First-principles data

When Sn3NiSr (space group #107) is calculated with r²SCAN, the quadrupole coupling size (Ni) is 7.83 MHz and the highest NQR line (Ni) is 3.92 MHz.